Simulation summary

When the (100) surface plane of ZrCoSi [P4/nmm] (t_film = 13.0 Å) is calculated with LDA, the density of states within about 0.2 eV of the Fermi level is 0.743 states/eV per atom. When the (11-20) surface plane of Hf2ZrC2N [P-3m1] (t_film = 6.5 Å) is calculated with HSE06, the density of states within about 0.2 eV of the Fermi level is 0.338 states/eV per atom. We ran mBEEF on the (010) surface plane of CaTi2N3 [Immm] (t_film = 6.2 Å) and found that its density of states within about 0.2 eV of the Fermi level is 0.318 states/eV per atom. When a film, in (100) orientation, of Mg3Si2 (roughly 8 Å in thickness, outermost Mg sites occupied by Zn) is calculated with r2SCAN, the density of states within about 0.2 eV of the Fermi level is 0.274 states/eV per atom.